With DFT-PBE, we obtain for the (0001) surface of hcp Ag in P63/mmc (7.1 Å film) (remark: doubtful) an electronic density of states near the Fermi level (within about 0.2 eV) of 0.297 states/eV per atom. Calculations on the (10-10) face of Li2RhPtGa4 in No. 166 (6.3 Å film) with DFT (r2SCAN) yield a workfunction of 4.16 eV. With DFT (LDA), we obtain for the (11-20) face of NbSi2C3 in No. 156 (6.3 Å film) an EA of 4.27 eV. With DFT-PBEsol, we obtain for the (11-20) face of Li4Cu2AgAl in No. 166 (6.4 Å film) an avg. NN distance rNN of 2.484 angstrom, an extent of the slab's atomic coordinates along the surface normal of 4.868 angstrom and a min. internuclear distance of 2.322 angstrom. With DFT-PBE, we obtain for a (110) film of AlAs (about 12 Å thick, with N for the outermost As) (remark: doubtful) a workfunction of 4.68 eV. With DFT-PBE, we obtain for the point defect V_Si× (next to 2 Ge, 2 Mo, 3 Si and 3 W) in ordered W0.5Mo0.5Ge0.5Si1.5 in No. 11 (24-atom cell, from the pure elements) a formation enthalpy of 2.40 eV. Calculations on BiSb in P2/m with PBE+D3(BJ) yield a computed bandgap energy of 0.00 eV. With DFT (LDA), we obtain for the (010) face of ordered CuIn0.5Al0.5O2 in No. 12 (7.5 Å film) a valence band maximum below the vacuum level of 4.84 eV. Calculations on TiSnS2Se2 in Pm with PBE+D3(BJ) yield a unit cell dimension a of 5.876 angstrom, a unit-cell parameter b of 3.538 angstrom, a c of 6.447 angstrom, a density of 4.815 g/cm3, an avg. NN distance rNN of 2.507 angstrom and a conventional-cell β of 90.37 degrees. With DFT (LDA), we obtain for TiAlO3 in No. 161 a net spin moment of 0.20 Bohr magnetons per atom. With DFT-PBEsol, we obtain for GeC3Si12 in No. 6 a V/N of 16.1 Å3/atom. With DFT-PBE, we obtain for the (11-20) face of hcp Cu (3.8 Å film) a computed bandgap energy of 0.00 eV. Experiment gives bulk Cu (Fm-3m) a band gap of 0 eV (a metal, no gap). Calculations on the (110) face of CdTe (9.2 Å film) with DFT-PBEsol yield an avg. NN distance rNN of 2.765 angstrom, an extent of the slab's atomic coordinates along the surface normal of 7.370 angstrom and a min. internuclear distance of 2.759 angstrom. With LDA+U, we obtain for the (001) face of TiO2-II (9.9 Å film) (remark: doubtful: it includes the strain energy of another functional's geometry) a surface energy σ of 1.48 J/m². In the lab, TiO2 (rutile, P42/mnm) shows a mean surface energy of 2.2 J/m² (anhydrous surface). With DFT-PBE, we obtain for NdMn6SiGe5 in No. 187 a formation energy from the elements of -0.30 eV atom⁻¹. With PBE0, we obtain for HfSnS4 in No. 74 a computed bandgap energy of 1.83 eV.